Simulation summary

## beta′-TaRu
GGA-PBE results
electronic DOS in a window of about ±0.2 eV centered on the Fermi energy: 0.974 states/eV per atom
average Fermi velocity: 5.001 10⁵ m/s

## Ta2Nb2CN3 (space group P4/mmm, tetragonal), at 2 GPa
GGA-PBEsol results
electronic DOS in a window of about ±0.2 eV centered on the Fermi energy: 0.459 states/eV per atom

## TaZrS4 (space group P2/m, monoclinic)
LDA results
electronic DOS in a window of about ±0.2 eV centered on the Fermi energy: 0.351 states/eV per atom

## Cr3Ge (space group Pm-3n, cubic)
GGA-PBE results
electronic DOS in a window of about ±0.2 eV centered on the Fermi energy: 0.742 states/eV per atom

## VWSe4 (space group P-6m2)
PBE+D3(BJ) results
electronic DOS in a window of about ±0.2 eV centered on the Fermi energy: 0.275 states/eV per atom
spin polarization near the Fermi level: -34.35 %
largest atomic spin magnetic moment: 0.842 Bohr magnetons

## LaYV2O6 (space group P-3m1, trigonal), spins ferromagnetic
GGA-PBE results
electronic DOS in a window of about ±0.2 eV centered on the Fermi energy: 0.448 states/eV per atom
spin polarization near the Fermi level: 66.31 %
largest atomic spin magnetic moment: 1.655 Bohr magnetons

## MgMn (space group Pm-3m, cubic), on the lattice of LiMg
AM05 results
electronic DOS in a window of about ±0.2 eV centered on the Fermi energy: 0.840 states/eV per atom
average Fermi velocity: 4.501 10⁵ m/s
spin polarization near the Fermi level: -57.07 %
largest atomic spin magnetic moment: 3.854 Bohr magnetons

## TaS2, 2D form
LDA (VWN) results
electronic DOS in a window of about ±0.2 eV centered on the Fermi energy: 0.744 states/eV per atom

## InN (space group P-6m2, hexagonal), started as WC type
revPBE results
electronic DOS in a window of about ±0.2 eV centered on the Fermi energy: 0.165 states/eV per atom
average Fermi velocity: 3.939 10⁵ m/s

## Na3Ag2 (space group P4/mmm, tetragonal)
GGA-PBE results
electronic DOS in a window of about ±0.2 eV centered on the Fermi energy: 0.286 states/eV per atom

## rock salt TiN (space group Fm-3m, cubic)
GGA-PBE results
electronic DOS in a window of about ±0.2 eV centered on the Fermi energy: 0.407 states/eV per atom
average Fermi velocity: 7.264 10⁵ m/s

## LaMn2Ag3 (space group P6/mmm, hexagonal), on the lattice of LaMn2Ni3
GGA-PBEsol results
electronic DOS in a window of about ±0.2 eV centered on the Fermi energy: 0.696 states/eV per atom
spin polarization near the Fermi level: -60.12 %
largest atomic spin magnetic moment: 2.930 Bohr magnetons

## Ni3AgInBi (space group P3m1)
LDA (VWN) results
electronic DOS in a window of about ±0.2 eV centered on the Fermi energy: 0.439 states/eV per atom

## W7Ta (space group P-4m2, tetragonal)
rVV10 results
remark: doubtful
electronic DOS in a window of about ±0.2 eV centered on the Fermi energy: 0.474 states/eV per atom

## TiNbO4 (space group I-4m2, tetragonal)
GGA-PBEsol results
electronic DOS in a window of about ±0.2 eV centered on the Fermi energy: 0.630 states/eV per atom
spin polarization near the Fermi level: 51.68 %
largest atomic spin magnetic moment: 0.348 Bohr magnetons

## Pt2Pd3Ge2Sn3 (space group P3m1, trigonal)
MS2 results
electronic DOS in a window of about ±0.2 eV centered on the Fermi energy: 0.486 states/eV per atom

## In4NSb3 (space group P3m1, trigonal)
GGA-PBEsol results
electronic DOS in a window of about ±0.2 eV centered on the Fermi energy: 0.218 states/eV per atom

## CaTaFe4 (space group F-43m, cubic)
GGA-PBEsol results
electronic DOS in a window of about ±0.2 eV centered on the Fermi energy: 0.772 states/eV per atom
spin polarization near the Fermi level: 16.90 %
largest atomic spin magnetic moment: 1.695 Bohr magnetons

## ordered Hf0.5Ti0.5Si2 (space group F222, orthorhombic)
GGA-PBEsol results
electronic DOS in a window of about ±0.2 eV centered on the Fermi energy: 0.352 states/eV per atom

## fluorite-type PtAl2
RPBE results
electronic DOS in a window of about ±0.2 eV centered on the Fermi energy: 0.401 states/eV per atom
average Fermi velocity: 9.922 10⁵ m/s

## CrNi3Tl2Se4 (space group P-4m2)
GGA-PBE results
electronic DOS in a window of about ±0.2 eV centered on the Fermi energy: 0.926 states/eV per atom
spin polarization near the Fermi level: 40.32 %
largest atomic spin magnetic moment: 2.798 Bohr magnetons

## Ba2CaOsO6 (space group Fm-3m), +1% biaxial strain in the (111) plane
GGA-PBEsol results
remark: not the ground state
electronic DOS in a window of about ±0.2 eV centered on the Fermi energy: 0.519 states/eV per atom
spin polarization near the Fermi level: 64.40 %
largest atomic spin magnetic moment: 1.096 Bohr magnetons
strain energy: 1.486 meV/atom
average of the two in-plane principal stresses (tension taken as positive): 1.866 GPa

## Pd4AuCuSn2 (space group Amm2, orthorhombic)
GGA-PBEsol results
electronic DOS in a window of about ±0.2 eV centered on the Fermi energy: 0.408 states/eV per atom

## L12 Ni3Ge
RPBE results
remark: doubtful
electronic DOS in a window of about ±0.2 eV centered on the Fermi energy: 0.520 states/eV per atom

## Ta2NbN3 (space group P-6, hexagonal), -2.25% biaxial strain in the (10-10) plane
LAK results
remark: doubtful
electronic DOS in a window of about ±0.2 eV centered on the Fermi energy: 0.086 states/eV per atom

## NiCu2Zn (space group P4/mmm, tetragonal), +0.8% uniaxial strain along [110]
optB88-vdW results
electronic DOS in a window of about ±0.2 eV centered on the Fermi energy: 0.280 states/eV per atom
average Fermi velocity: 6.447 10⁵ m/s

## Ni6BSi2 (space group P-62m, hexagonal)
r²SCAN results
electronic DOS in a window of about ±0.2 eV centered on the Fermi energy: 0.410 states/eV per atom

## Pt6GeSi2 (space group P31m, trigonal), at 2 GPa
GGA-PBEsol results
electronic DOS in a window of about ±0.2 eV centered on the Fermi energy: 0.178 states/eV per atom

## Sr2NbTiO6 (space group P4/mmm, tetragonal), -0.5% biaxial strain in the (001) plane
GGA-PBEsol results
electronic DOS in a window of about ±0.2 eV centered on the Fermi energy: 0.206 states/eV per atom
strain energy: 0.806 meV/atom
average of the two in-plane principal stresses (tension taken as positive): -2.078 GPa

## NbWS2Se2 (space group P3m1, trigonal)
GFN1-xTB (tight binding) results
electronic DOS in a window of about ±0.2 eV centered on the Fermi energy: 0.770 states/eV per atom
single-crystal elastic constant C11: 139.0 GPa
single-crystal elastic constant C12: 35.18 GPa
single-crystal elastic constant C13: 16.24 GPa
single-crystal elastic constant C33: 91.23 GPa
single-crystal elastic constant C44: -4.00 GPa

## SiGe (space group P63/mmc), on the lattice of SiSn
revPBE results
electronic DOS in a window of about ±0.2 eV centered on the Fermi energy: 0.555 states/eV per atom

## InCu3O2 (space group R-3m, rhombohedral), at 5 GPa
GGA-PBEsol results
electronic DOS in a window of about ±0.2 eV centered on the Fermi energy: 0.113 states/eV per atom